Simulation summary

Q: What does r2SCAN+U give for monoclinic RbBaBiF6 [Cc, monoclinic]?
A: The net spin moment is 0.00 μB/atom.

Task: estimate the r2SCAN result for tetragonal Ti2GaAl5Ge [I-4m2, tetragonal].
Answer: calculated energy gap 0.00 eV

Q: What does r2SCAN give for monoclinic Y24FeSi7 [Pm, monoclinic]?
A: The highest magnetic moment on any atom is 2.40 μB, the net magnetization is 0.11 T and the modulus of the electron spin polarization P(E_F) is 11 %.

Task: estimate the band alignment in G0W0 (on r2SCAN's bands) result for the (010) surface of LaAcN2 [Pmn21].
Answer: IP (G0W0, most stable surface) 3.01 eV and electron affinity χ at the G_0W_0 level 1.47 eV

Task: estimate the r2SCAN result for orthorhombic SrBiZnVO6 [Pnma, orthorhombic].
Answer: shear elastic modulus 30 GPa and elastic modulus (E) 79 GPa

Task: estimate the r2SCAN result for tetragonal Ba24Zr3RuO31S [P4mm, tetragonal].
Answer: r2SCAN full-QHA average linear CTE at 300 K 13.0 ppm/K and r²SCAN fraction of the positive part of CTE(300 K) compensated by modes with γ_i < 0 1 %

Q: What does r2SCAN+rVV10 give for triclinic Ca15GeSi16N32 [P1, triclinic]?
A: The density is 3.33 g/cc, the energy above the convex hull of competing phases is 31 meV/atom and the crystal binding energy relative to isolated atoms is 5.63 eV per atom.

Q: What does r2SCAN give for hexagonal KAg3Mg4P4O16 [P63, hexagonal]?
A: The bulk modulus K is 60 GPa.